Calculated properties

## Nb3AuZn (space group P213)
r²SCAN results
states at the Fermi level: 0.73 per eV per atom

## zinc silicate-V (space group Imma)
r²SCAN results
shear modulus: 74.7 GPa
Young's modulus: 198 GPa
Poisson ratio: 0.33
density: 5.35 g/cm³
hydrostatic bulk modulus: 186 GPa
universal anisotropy index: 0.51
lab value: density 5.34 g/cm³ (beta (modified spinel))

## SrAgAu2Ga2 (space group P-3m1)
r²SCAN results
states at the Fermi level per eV per atom of its element (Sr 4d): 0.37
states at the Fermi level per eV per atom of its element (Ag 4d): 0.054
states at the Fermi level per eV per atom of its element (Au 5d): 0.088
states at the Fermi level per eV per atom of its element (Ga 4s): 0.056
states at the Fermi level per eV per atom of its element (Ga 4p): 0.53

## Ti4AlSi7 (space group I-4m2)
r²SCAN results
permittivity at 633 nm (ε1): 12
permittivity at 633 nm (ε2): 28

## Zr4VZn3 (space group P4/mmm)
r²SCAN results
bulk modulus: 112 GPa

## LuCu2ScO2Se2 (space group P4mm)
r²SCAN results
nearest neighbours (Sc–O): 2.10 Å
nearest neighbours (Lu–O): 2.19 Å
nearest neighbours (Cu–Se): 2.48 Å

## C6H12N2O8S3Zn (space group P2_1)
r2SCAN+rVV10 results
electrons per atom (filled shells, C 2p): 2.3
band centre from the valence band top (filled shells, C 2p): -5.75 eV
electrons per atom (filled shells, O 2p): 4.9
band centre from the valence band top (filled shells, O 2p): -4.31 eV
electrons per atom (filled shells, S 3p): 3.8
band centre from the valence band top (filled shells, S 3p): -3.54 eV

## Y5Ta2O12 (space group C2/m)
r²SCAN results
mean Bader charge (Y): 2.25 e
mean Bader charge (Ta): 2.75 e
mean Bader charge (O): -1.40 e

## Y2Pt4In3Sn (space group P-4m2)
r²SCAN results
formation energy: -0.79 eV per atom

## MnAuPaO6 (space group P4_2nm)
r2SCAN+U results
energy above hull: 199 meV/atom
density: 8.30 g/cm³
formation energy with spin-orbit coupling: -2.039 eV/atom

## Sc5Ru2 (space group C2/c)
r²SCAN results
electrons per atom (filled shells, Sc 3d): 1.8
band centre from the Fermi level (filled shells, Sc 3d): -1.81 eV
electrons per atom (filled shells, Ru 4d): 7.7
band centre from the Fermi level (filled shells, Ru 4d): -2.34 eV

## Ba2CaPt2 (space group Immm)
r²SCAN results
nearest neighbours (Pt–Pt): 2.92 Å
nearest neighbours (Ca–Pt): 2.99 Å
nearest neighbours (Ba–Pt): 3.25 Å

## In2BiTe (space group R-3m)
r2SCAN+rVV10 results
states at the Fermi level: 0.35 per eV per atom

## MoCrPd6 (space group P4/mmm)
r²SCAN results
states at the Fermi level: 0.41 per eV per atom

## Ti6MoNi5 (space group Immm)
r²SCAN results
resistivity times mean free path along worst axis: 16.5 ×10⁻¹⁶ Ω m²

## Mg3AgAu6 (space group P2_1/m)
r²SCAN results
states at Fermi level with spin-orbit coupling: 0.26 per eV per atom